First-principles data

DD-RSH-CAM predicts that rhenium substituting for silicon in 4H-SiC (site 2b, first coordination shell 4 × C, average site–C distance 1.89 Å) has a lowest stable charge of -1 e.